An In atom (with a share of the trapped electrons; neighbours O at 2.15, 2.31 and 2.47 Å; nearest metal In at 2.91 Å; 2.2 Å from the defect) at an O vacancy holding one H (charge -1; as H on metal; the missing O was bonded to 4 In; nearest metals In at 2.0 Å, In at 2.2 Å, In at 2.3 Å, In at 2.4 Å and Zn at 3.3 Å) in amorphous InZnO_x (In/Zn = 5/1) was studied in r2SCAN (remark: a learned potential made the glass; it may ionize in a larger cell; metals trap two of the electrons, and in HSE06 such forms are almost never as stable as charge +1), where its defect-induced increase in the s-electron population of the atom's sphere equals 0.30.
An In atom (with a share of the trapped electrons; neighbours O at 2.08, 2.18, 2.24 and 2.50 Å; nearest metal In at 2.88 Å; 1.33 Å from the defect) at an O vacancy (charge 0; the missing O was bonded to 3 In; nearest metals In at 1.3 Å, In at 1.7 Å, In at 3.4 Å, Zn at 3.5 Å and In at 3.5 Å) in amorphous InZnO_x (In/Zn = 2/1) was studied in r2SCAN (remark: a learned potential made the glass; the structure isn't a minimum in HSE06; it may ionize in a larger cell; includes a lasting rearrangement of the glass), where its defect-induced increase in the s-electron population of the atom's sphere equals 0.12.
Within r2SCAN, a Zn atom (with a share of the trapped electrons; neighbours O at 1.86 and 2.18 Å; nearest metal Ga at 2.42 Å; 2.61 Å from the defect) at interstitial H (charge -1; as a hydroxyl; nearest metals Ga at 2.5 Å, Zn at 2.6 Å, Zn at 2.7 Å, Zn at 2.8 Å and Ga at 2.8 Å) in amorphous GaZnO_x (Ga/Zn = 1/2) (remark: a learned potential made the glass; metals trap two of the electrons, and in HSE06 such forms are almost never as stable as charge +1) is found to have a defect-induced increase in the s-electron population of the atom's sphere of 0.13.
An In atom (with a share of the trapped electrons; neighbours O at 2.23, 2.33, 2.41 and 2.53 Å; nearest metal Ga at 3.05 Å; 3.9 Å from the defect) at interstitial H (charge -1; as a hydroxyl; nearest metals Ga at 2.3 Å, Ga at 2.5 Å, Ga at 2.5 Å, Ga at 2.6 Å and Ga at 2.7 Å) in non-crystalline In–Ga–Zn oxide with [In]:[Ga]:[Zn] = 1:4:1 was studied in r2SCAN (remark: a learned potential made the glass; it may ionize in a larger cell; metals trap two of the electrons, and in HSE06 such forms are almost never as stable as charge +1), where its defect-induced increase in the s-electron population of the atom's sphere equals 0.34.
Within r2SCAN, an In atom (with a share of the trapped electrons; neighbours O at 2.14, 2.17, 2.21 and 2.22 Å; nearest metal Ga at 2.75 Å; 3.59 Å from the defect) at an O vacancy holding one H (charge -1; as H on metal; the missing O was bonded to 1 In and 2 Ga; nearest metals In at 1.9 Å, Ga at 2.0 Å, Ga at 2.8 Å, Ga at 3.5 Å and Ga at 3.6 Å) in amorphous In-Ga oxide (In:Ga = 1:5) (remark: a learned potential made the glass; it may ionize in a larger cell; metals trap two of the electrons, and in HSE06 such forms are almost never as stable as charge +1) is found to have a defect-induced increase in the s-electron population of the atom's sphere of 0.17.
Within r2SCAN, an In atom (with a share of the trapped electrons; neighbours O at 2.14, 2.15, 2.18, 2.24 and 2.39 Å; nearest metal In at 3.11 Å; 1.97 Å from the defect) at an O vacancy with one H 2.8 Å away (charge -1; as H on metal; the missing O was bonded to 4 In; the metals nearest to the vacant site are In at 1.7 Å, In at 2.0 Å, In at 2.2 Å, In at 2.4 Å and Ga at 3.4 Å) in non-crystalline In–Ga–Zn oxide with [In]:[Ga]:[Zn] = 3:2:1 (remark: a learned potential made the glass; it may ionize in a larger cell; metals trap two of the electrons, and in HSE06 such forms are almost never as stable as charge +1) is found to have a defect-induced increase in the s-electron population of the atom's sphere of 0.04.
A Ga atom (with a share of the trapped electrons; neighbours O at 1.88, 1.92 and 1.93 Å; nearest metal Ga at 2.53 Å; 2.83 Å from the defect) at interstitial H (charge -1; as a hydroxyl; nearest metals Ga at 2.5 Å, Ga at 2.6 Å, In at 2.6 Å, Ga at 2.8 Å and In at 2.8 Å) in amorphous In-Ga oxide (In:Ga = 1:2) was studied in r2SCAN (remark: a learned potential made the glass; metals trap two of the electrons, and in HSE06 such forms are almost never as stable as charge +1; includes a lasting rearrangement of the glass), where its defect-induced increase in the s-electron population of the atom's sphere equals 0.08.
A Ga atom (with a share of the trapped electrons; neighbours O at 1.83, 1.84 and 1.93 Å; nearest metal Ga at 2.35 Å; 1.66 Å from the defect) at an O vacancy holding one H (charge -1; as H on metal; the missing O was bonded to 3 Ga; nearest metals Ga at 1.7 Å, Ga at 2.0 Å, Ga at 2.2 Å, Ga at 3.0 Å and Zn at 3.3 Å) in a-InGaZnO$_4$ model prepared by cooling at 3 K/ps was studied in r2SCAN (remark: a learned potential made the glass; metals trap two of the electrons, and in HSE06 such forms are almost never as stable as charge +1), where its defect-induced increase in the s-electron population of the atom's sphere equals 0.06.
An In atom (with a share of the trapped electrons; neighbours O at 2.14, 2.15, 2.17 and 2.30 Å; nearest metal In at 3.00 Å; 1.72 Å from the defect) at an O vacancy (charge 0; the missing O was bonded to 4 In; nearest metals In at 1.7 Å, In at 2.0 Å, In at 2.5 Å, In at 2.9 Å and Zn at 3.7 Å) in amorphous In-Ga-Zn oxide (In:Ga:Zn = 10:1:1) was studied in r2SCAN (remark: a learned potential made the glass), where its defect-induced increase in the s-electron population of the atom's sphere equals 0.07.
An In atom (with a share of the trapped electrons; neighbours O at 2.21, 2.21, 2.24 and 2.50 Å; H at 2.03 Å; nearest metal Ga at 2.71 Å; 1.71 Å from the defect) at an O vacancy with one H 2.1 Å away (charge -1; as H on metal; the missing O was bonded to 1 In and 2 Ga; the metals nearest to the vacant site are Ga at 1.4 Å, In at 1.7 Å, Ga at 2.5 Å, Ga at 3.4 Å and Ga at 3.4 Å) in amorphous InGaO_x (In/Ga = 1/1) was studied in r2SCAN (remark: a learned potential made the glass; the structure isn't a minimum in HSE06; metals trap two of the electrons, and in HSE06 such forms are almost never as stable as charge +1), where its defect-induced increase in the s-electron population of the atom's sphere equals 0.09.